DFT-r2SCAN gives AlN with 6.25% cation-site Si doping compensated by 2.08% cation-site vacancies in the layered-hexagonal (h-BN-type) phase, layers held planar (in-plane lattice fixed to that of wurtzite (0001) at -1% biaxial strain, one Al44Si3N48 special quasirandom structure) (remark: not checked against measurements) an energy relative to the wurtzite film of 484.1 meV per formula unit.